Calculated properties

With r2SCAN, we obtain for an O atom (bonded to 4 In; 3.26 Å from the defect) at interstitial H (charge +1; as a hydroxyl; nearest metals In at 2.6 Å, In at 2.6 Å, In at 2.6 Å, In at 2.7 Å and In at 2.8 Å) in In₂O₃ with an amorphous structure (remark: such values missed their lab check; a learned potential made the glass) a quadrupole coupling C_Q of ¹⁷O of 2.21 MHz and a field-gradient asymmetry η of 0.08.
Calculations on the O atom (of those within 4 Å) whose 1s level changes most at interstitial H (charge -1) in amorphous In-Ga oxide (In:Ga = 1:1) with r2SCAN ΔSCF (remark: not checked against measurements; a learned potential made the glass; some sites include a lasting rearrangement of the glass; most sites probably have a lower form) yield a scatter (1σ) of the core-level O 1s binding-energy shift (over 32 sites) of 0.38 eV.
With r2SCAN, we obtain for polar orthorhombic HfO₂ (space group 29) with cation-site Pr at 6.25% and compensating O vacancies on 1.56% of the O sublattice (stress-free, one quasi-random Hf30Pr2O63 cell, uniform polarization reversal with the polar and spacer layers swapping roles) (remark: not checked against measurements) an energy of the reversed state relative to the start, with the dopants left in place of 24.4 meV per formula unit and a spontaneous polarization (half the charge switched along c) of 45.5 μC/cm².
Calculations on the gas-phase reaction Ru(C2H5)Cp(CO)2 + Si(NH2)(OSiH3)3 → Ru(NH2)Cp(CO)2 + Si(OSiH3)3(CH2CH3) (second reactant: a molecular model of an amino group on oxide; surface modeled: silicon oxynitride) with ωB97X-D3(BJ) yield a Ru-N distance (new bond in the first product) of 2.08 Å, a Ru-N Mayer bond order (new bond in the first product) of 0.93, a Hirshfeld charge on the Ru in the first product of 0.37 e, a Si-C distance (new bond in the second product) of 1.84 Å, a Si-C Mayer bond order (new bond in the second product) of 1.16 and a Hirshfeld charge on the Si at the reaction site in the second product of 0.56 e.
Calculations on the reaction Si-Si + HCl → Si-Cl + H-Si of one molecule with one Si-Si bond in silicon-rich hydrogenated amorphous silicon nitride (SiN:H) with 13% H (modelled as Si52N56H16) (at one 2.28 Å bond picked as typical, with the attacked Si bonded to 2 N and 2 Si, and the leaving Si to 2 N and 2 Si at angles of 86°, 102° and 119° to the bond) with transition-state theory on r2SCAN+rVV10 (remark: not checked against measurements; the glass is a bond-switching model; other bonds change too; the highest of 2 saddles; the attacked bond doesn't fully break; no tunnelling or back reaction) yield a log10 of the prefactor in s⁻¹ (including the zero-point term, 900 °C) of 13.3.
With r2SCAN, we obtain for a Ga atom (bonded to 5 O; 3.53 Å from the defect) at interstitial H (charge +1; as a hydroxyl; nearest metals Ga at 2.4 Å, In at 2.6 Å, Ga at 3.1 Å, Ga at 3.2 Å and In at 3.2 Å) in indium gallium oxide (amorphous, 1 In per 2 Ga) (remark: not checked against measurements; a learned potential made the glass; includes a lasting rearrangement of the glass; without the cell's charged background, about 0.2 eV higher per unit of positive charge; with the core hole its sign may differ) an initial-state Ga 1s binding-energy shift (relative to its element's mean in the defect-free film) of -0.03 eV and an initial-state Ga 1s binding-energy shift (relative to the same atom without the defect) of 0.09 eV.
Calculations on the reaction CH3NH2* → CH3NH* + H* on Pt(111) with harmonic transition-state theory on rev-vdW-DF2 (remark: this method missed its lab check on barriers) yield a log10 of the forward rate constant in s⁻¹ (200 °C) of 1.2, a log10 of the forward rate constant in s⁻¹ (300 °C) of 3.3, a log10 of the forward rate constant in s⁻¹ (400 °C) of 4.8, a log10 of the backward rate constant in s⁻¹ (300 °C, per site at unit coverages) of 7.2 and a log10 of the reaction probability per collision from the gas (300 °C) of -1.6.
Calculations on an O atom (bonded to 2 Ga and 1 Zn; 2.93 Å from the defect) at interstitial H (charge +1; as a hydroxyl; nearest metals Ga at 2.3 Å, Zn at 2.6 Å, Zn at 2.6 Å, Ga at 3.1 Å and Zn at 3.1 Å) in gallium zinc oxide (amorphous, 2 Ga per 1 Zn) with r2SCAN (remark: such values missed their lab check; a learned potential made the glass) yield a quadrupole coupling C_Q of ¹⁷O of 6.46 MHz and a field-gradient asymmetry η of 0.24.